DFT results

HgLi2SiS2Se2 (#5) / PET-OMat-S (machine-learned potential) / configurational energy (Fmm2 ordering taken as zero) 1.129 meV atom⁻¹
CdLi2GeSe2Te2 (#40) / GGA-PBEsol / configurational energy (Fmm2 ordering taken as zero) 93.89 meV atom⁻¹